| crystal | space group | system | functional | remark | result |
|---|---|---|---|---|---|
| Z phase (CrNTa) | - | - | HSE12s | - | near-Fermi-level density of states (DOS, window half-width ≈ 0.2 eV) 0.279 states/eV per atom; G_Hill 219.6 GPa; VRH Young's modulus 542.6 GPa; C11 719.1 GPa; C12 254.4 GPa; C13 151.4 GPa |
| At6F3LaLu2 | Cm, #8 | - | r2SCAN+D3(BJ) | without LO-TO splitting | ω_max(Γ) 277 cm-1 |
| AuIr4Ni | P4/mmm, #123 | - | HSE06 hybrid DFT | - | lowest optical-branch frequency at the BZ center (negative for an imaginary mode) 59.25 cm-1 |
| Mg2SnO4 | Pbam | - | HSE06 hybrid DFT | - | calculated minimum direct energy gap 4.750 eV |
| TeTi3 | Pm-3n, #223 | - | PBEsol+DMFT | - | largest paramagnetic-state d-shell local moment at long times 0.278 μB; largest instantaneous d-shell magnetic moment 1.700 μB; m*/m_band 1.272 |
| AlZn3 | C2/m, #12 | +2% biaxial strain in the (010) plane | HISS | - | near-Fermi-level density of states (DOS, window half-width ≈ 0.2 eV) 0.266 states/eV per atom |
| Ag2PbBr4 | C2/m | +0.75% biaxial strain in the (010) plane | GFN1-xTB (tight binding) | doubtful: it relaxed to a cell whose proportions differ from the given one's by over 8% | calculated energy band gap 2.56 eV |
| RuV2 | P-3m1, #164 | - | r2SCAN meta-GGA | - | volume per atom 13.2 Å^3/atom |
| As4BrKO6 | P6/mmm, #191 | - | DFT (PBEsol) | - | C33 32.48 GPa; C44 2.07 GPa; ν_H 0.326 |
| Cd4Se2Te3Zn | Imm2, #44 | - | r2SCAN0 | - | calculated energy band gap 2.31 eV |
| Fr3LaF6 | I4/m | - | BEEF-vdW | doubtful | directional harmonic mean hole mass ⟨1/m_h*⟩⁻¹ 1.599 m₀ |
| MoNi3 | P63/mmc, #194 | - | WC | - | calculated energy band gap 0.00 eV |